First-principles data

Q: What does r2SCAN give for a complex of Ti replacing Si and F in an interstitial position in 4H-SiC (P6$_3$mc) (4H polytype, charge +1, nearly C3v symmetry, atom: the defect's F, with 1 C and 1 Ti as neighbours)?
A: The ∠C–F–Ti is 177 deg.